Simulation summary

crystal & case & method & remark & initial-state O 1s binding-energy shift (relative to its element's mean in the defect-free film) [eV] & initial-state O 1s binding-energy shift (relative to the same atom without the defect) [eV] \\
\hline
amorphous InGaZnO4 of low density (5.24 g/cm³) & O atom (bonded to 3 In; 3.32 Å from the defect) at an O vacancy (charge 0; the missing O was bonded to 1 In and 2 Zn; nearest metals Zn at 1.6 Å, In at 1.8 Å, Zn at 2.1 Å, Zn at 3.8 Å and In at 4.0 Å) & r2SCAN & not checked against measurements; a learned potential made the glass; with the core hole its sign may differ & -0.45 & -0.07 \\